Simulation summary

Task: estimate the HSE06 result for a Cu3Ag(110) slab [P4/mmm, tetragonal] (film 5.7 angstroms in thickness).
Answer: electronic density of states near the Fermi level (within about 0.2 eV) 0.280 states/eV per atom